First-principles data

Compound  System  Theory  Remark  Dopant or impurity segregation energy, bulk Mo substitutional site as zero (negative if trapped) [eV]
Nb at the Σ9 symmetric tilt boundary with GB plane (114) and tilt axis [1-10] in bcc Mo  substitutional at a Mo site 3.4 Å from the GB plane, one solute per 0.84 nm²  DFT (r2SCAN)  this method missed its lab check  0.11